DFT results

| crystal | system | method | remark | result |
|---|---|---|---|---|
| single gas-phase pair of neutral Ni and Ga atoms | lowest-energy state found, with respect to the isolated atoms | scalar-relativistic Hartree-Fock | not checked against measurements | pair potential V(r) at r = 0.25 Å 9038.0 eV; pair potential V(r) at r = 0.3 Å 5882.9 eV; pair potential V(r) at r = 0.35 Å 4012.9 eV; pair potential V(r) at r = 0.4 Å 2691.4 eV; pair potential V(r) at r = 0.45 Å 1856.9 eV; pair potential V(r) at r = 0.5 Å 1322.9 eV |
| an intermediate of the gas-phase ligand exchange MoO2I2 + AlCl3 → MoO2ClI + AlCl2I | singlet, with both the old and the new bonds | r²SCAN-D4//ωB97X-D3(BJ) | not checked against measurements | ΔH_298 with respect to the isolated reactants -33.4 kJ mol⁻¹ |
| a-InGaZnO4 (cooling rate 270 K/ps) | O atom (neighbours Ga at 1.85 Å (which has 4 O), Ga at 1.96 Å (4 O), Zn at 2.00 Å (4 O); 2.29 Å from the defect) at an O vacancy (charge +2; the missing O was bonded to 1 In, 1 Ga and 1 Zn; nearest metals In at 1.9 Å, Zn at 2.0 Å, Ga at 2.5 Å, Ga at 3.1 Å and Ga at 3.3 Å), broadening = 1 eV, energy calibrated to expt. ZnO peak | r²SCAN with a full core hole | such values missed their lab check; a learned potential made the glass | leading-edge position of the O K-edge XAS at σ_abs = 0.25 Mb 532.37 eV; E_centroid (O K-edge XAS, 528–548 eV) 538.59 eV; E_peak (O K-edge XAS, peak 1 of 5) 534.5 eV; photon energy of O K-edge absorption peak 2 of 5 536.8 eV; position of the 3rd of 5 oxygen K-edge X-ray absorption peaks 541.9 eV; O K-edge XAS peak position (4th of 5 peaks) 544.6 eV |
| an extra La atom in phosphosilicate glass with one P to eight Si | charge 0, mean over cells' lowest sites | HSE06 on r²SCAN geometries | not checked against measurements; the glass is a bond-switching model | solution energy referenced to the isolated La atom -5.67 eV |